Q: What does transition-state theory on rev-vdW-DF2//r2SCAN+rVV10 (no better than guessing on published processes) give for the initial uptake of tricarbonyl(trimethylenemethane)ruthenium after the inhibitor butanethiol (100 Pa; a full layer wherever it stays) on bare TiN(100) versus amorphous Si3N4 with 4.3 NH2 and 4.3 NH per nm² (precursor at 10 Pa) (remark: this method missed its lab check on sticking probabilities; first steps on ideal surfaces, not a film's selectivity; one patch of a glass that a learned potential made; the limits are for a further step that takes 1 s or no time; the slab has a lower form; this approach missed its lab check on selectivity; uptake on TiN(100) may be too low)?
A: The lower end of the estimated range of log10 of the TiN(100) versus Si3N4 uptake-rate ratio at 150 °C is -57.2, the lower end of the estimated range of log10 of the TiN(100) versus Si3N4 uptake-rate ratio at 250 °C is -46.6, the lower end of the estimated range of log10 of the TiN(100) versus Si3N4 uptake-rate ratio at 350 °C is -39.4, the upper-bound log10 uptake-rate ratio TiN(100)/Si3N4 at 150 °C is -52.0, the upper-bound log10 uptake-rate ratio TiN(100)/Si3N4 at 250 °C is -41.1 and the upper-bound log10 uptake-rate ratio TiN(100)/Si3N4 at 350 °C is -34.8.